DFT results

[LDA] LaCr2P2 (I4/mmm), (101) surface, 7.1 Å film (remark: doubtful): E_vac − E_F = 4.4 eV
[r²SCAN+SOC] dicalcium cuprate (Immm, No. 71): DOS within ~0.4 eV of E_F = 0.126 states/eV per atom